Compound, System, Functional, Remark, "dTS(Rh-O), breaking bond [Å]", "Imaginary frequency of the transition state (magnitude, rigid slab) [cm^-1]", "q_ads(TS), net Bader charge [e]", ZPVE correction to the forward barrier height [eV]
ligand loss from Rh(acac)(CH3C(O)CHC(CH2)O)* to give Rh(acac)* and CH3C(O)CHC(CH2)O* on Rh(111), acac: acetylacetonate, rev-vdW-DF2, DFT didn't follow the whole path, 2.47, 115, -0.62, -0.04